Simulation summary

- Y2ZrN3 [C2/m]: r2SCAN shear modulus G 147 GPa, E 354 GPa
- pyrochlore Y2Hf2O7: r²SCAN0 static dielectric constant 30.3
- ZrVO4 [P2/c], (010) surface: r2SCAN surface energy per unit area 0.98 J/m^2
- SrPd2Zn3 [P6/mmm]: r2SCAN electrical resistivity due to phonon scattering at 300 K in the direction of highest conductivity, calculated with r²SCAN 7.56 μΩ-cm, ρ_max/ρ_min over crystal directions in r2SCAN 2.39, r2SCAN electron-phonon resistivity at 77 K in the Ziman approximation 2.40 μΩ-cm, phonon-limited temperature coefficient of resistivity α (r2SCAN, 300 K) 0.348 % per K, τ_Drude (300 K, r2SCAN) 10.3 fs, unscreened plasma frequency ω_p from the r²SCAN functional 6.22 eV